[DFT (r2SCAN)] Ba2Y2O5 (#46): crystallographic density D_x = 5.29 g/cm³, ΔE vs. competing phases = 53 meV atom⁻¹, cohesive energy (E_coh) = 6.30 eV per atom
[DFT (r2SCAN)] Co3CuSi4 (#146): crystallographic density D_x = 6.71 g/cm³, ΔE vs. competing phases = 120 meV atom⁻¹, cohesive energy (E_coh) = 4.87 eV per atom, D(E_F) = 0.40 per eV per atom
[DFT (r2SCAN)] MgPt2Sn3 (#115): crystallographic density D_x = 9.86 g/cm³, ΔE vs. competing phases = -3 meV atom⁻¹, cohesive energy (E_coh) = 4.42 eV per atom, D(E_F) = 0.28 per eV per atom
[DFT (PBEsol)] YRhZrRuTe2 (#160): crystallographic density D_x = 8.33 g/cm³, ΔE vs. competing phases = 59 meV atom⁻¹
[DFT (r2SCAN)] Na2GaF5 (#63): crystallographic density D_x = 3.06 g/cm³, ΔE vs. competing phases = 32 meV atom⁻¹, cohesive energy (E_coh) = 4.15 eV per atom
[DFT (r2SCAN)] Be2GeSiP4 (I-4): crystallographic density D_x = 2.95 g/cm³, ΔE vs. competing phases = 0 meV atom⁻¹, cohesive energy (E_coh) = 4.11 eV per atom
[r2SCANh] TlAl15Sn8O32 (#1): crystallographic density D_x = 4.31 g/cm³
[DFT (r2SCAN)] ZnBe4O5 (#36): crystallographic density D_x = 3.92 g/cm³, ΔE vs. competing phases = 43 meV atom⁻¹, cohesive energy (E_coh) = 5.75 eV per atom
[r2SCAN+rVV10] Hf20TlC16Sb8 (#164): crystallographic density D_x = 10.44 g/cm³, cohesive energy (E_coh) = 7.18 eV per atom, D(E_F) = 0.153 per eV per atom
[DFT (r2SCAN)] BaLaThSc2Si2S (P4/nmm): crystallographic density D_x = 5.28 g/cm³, cohesive energy (E_coh) = 5.10 eV per atom, D(E_F) = 0.693 per eV per atom
[vdW-DF-cx] BiSbSe2S2 (Cmc21): crystallographic density D_x = 6.08 g/cm³, ΔE vs. competing phases = 20 meV atom⁻¹
[DFT (r2SCAN)] ZrMnP (#62): crystallographic density D_x = 6.62 g/cm³, ΔE vs. competing phases = -58 meV atom⁻¹, cohesive energy (E_coh) = 5.20 eV per atom, D(E_F) = 0.27 per eV per atom
[DFT (r2SCAN)] Ti7CdB12Sb (P3m1): crystallographic density D_x = 5.39 g/cm³, cohesive energy (E_coh) = 6.23 eV per atom, D(E_F) = 0.256 per eV per atom
[r2SCAN+rVV10] RuTeS (P213): crystallographic density D_x = 7.88 g/cm³, ΔE vs. competing phases = 64 meV atom⁻¹, cohesive energy (E_coh) = 4.60 eV per atom
[DFT (r2SCAN)] ScS2 (#12): crystallographic density D_x = 2.83 g/cm³, ΔE vs. competing phases = 74 meV atom⁻¹, cohesive energy (E_coh) = 5.05 eV per atom
[DFT (r2SCAN)] Heusler Cu2TiAl: crystallographic density D_x = 6.27 g/cm³, ΔE vs. competing phases = -21 meV atom⁻¹, cohesive energy (E_coh) = 4.35 eV per atom, D(E_F) = 0.40 per eV per atom
[DFT (r2SCAN)] RbCaVO4 (P21/m): crystallographic density D_x = 3.26 g/cm³, ΔE vs. competing phases = 12 meV atom⁻¹, cohesive energy (E_coh) = 5.49 eV per atom
[DFT (r2SCAN)] YbWO4 (#60): crystallographic density D_x = 8.79 g/cm³, ΔE vs. competing phases = 12 meV atom⁻¹, cohesive energy (E_coh) = 6.42 eV per atom
[r2SCAN+rVV10] Cu11Mg4Sn4SbTe20 (I-42m): crystallographic density D_x = 5.63 g/cm³, ΔE vs. competing phases = 34 meV atom⁻¹, cohesive energy (E_coh) = 3.28 eV per atom, D(E_F) = 0.07 per eV per atom
[r2SCAN+rVV10] ordered Li3Rh2Pt4Ge1.5Si1.5 (#12): crystallographic density D_x = 12.44 g/cm³, ΔE vs. competing phases = 23 meV atom⁻¹, cohesive energy (E_coh) = 5.22 eV per atom, D(E_F) = 0.21 per eV per atom
[DFT (r2SCAN)] K2NaSrCaY3Mn4O16 (#2): crystallographic density D_x = 4.71 g/cm³, ΔE vs. competing phases = 44 meV atom⁻¹, cohesive energy (E_coh) = 5.45 eV per atom
[DFT (r2SCAN)] ZnTcO3F3 (#31): crystallographic density D_x = 3.86 g/cm³, ΔE vs. competing phases = 25 meV atom⁻¹, cohesive energy (E_coh) = 4.30 eV per atom
[DFT (r2SCAN)] Ga2SiO5 (Pnnm): crystallographic density D_x = 4.42 g/cm³, ΔE vs. competing phases = 19 meV atom⁻¹, cohesive energy (E_coh) = 5.49 eV per atom
[r2SCAN+U] SrCu3O4 (#223): crystallographic density D_x = 6.20 g/cm³
[DFT (r2SCAN)] Ca9In2O12 (Cmcm): crystallographic density D_x = 4.19 g/cm³, ΔE vs. competing phases = 29 meV atom⁻¹, cohesive energy (E_coh) = 5.41 eV per atom
[r2SCAN+rVV10] SnS2 (Pnma): crystallographic density D_x = 4.42 g/cm³, ΔE vs. competing phases = 24 meV atom⁻¹, cohesive energy (E_coh) = 3.70 eV per atom; vs observed: SnS2 (P-3m1): cohesive energy 3.49 eV per atom (heats of formation); SnS2 (berndtite, P-3m1): density 4.5 g/cm³ (synthetic)
[r2SCAN+rVV10] Ba2RhH2 (#139): crystallographic density D_x = 5.13 g/cm³, ΔE vs. competing phases = 51 meV atom⁻¹, cohesive energy (E_coh) = 3.46 eV per atom, D(E_F) = 0.36 per eV per atom
[r2SCAN+rVV10] CsSnSe2S (#2): crystallographic density D_x = 4.60 g/cm³, ΔE vs. competing phases = -8 meV atom⁻¹, cohesive energy (E_coh) = 3.39 eV per atom
[DFT (r2SCAN)] ordered Hf0.2Ti0.8O2 (#113): crystallographic density D_x = 5.41 g/cm³, cohesive energy (E_coh) = 6.96 eV per atom
[DFT (r2SCAN)] Ba8Bi2O11 (P21/c): crystallographic density D_x = 6.62 g/cm³, ΔE vs. competing phases = 53 meV atom⁻¹, cohesive energy (E_coh) = 4.91 eV per atom
[DFT (r2SCAN)] NaTaN2 (#227): crystallographic density D_x = 8.44 g/cm³, ΔE vs. competing phases = 65 meV atom⁻¹, cohesive energy (E_coh) = 5.70 eV per atom
[DFT (r2SCAN)] Na2Ti5O10 (#10): crystallographic density D_x = 3.86 g/cm³, ΔE vs. competing phases = 101 meV atom⁻¹, cohesive energy (E_coh) = 6.16 eV per atom, D(E_F) = 0.05 per eV per atom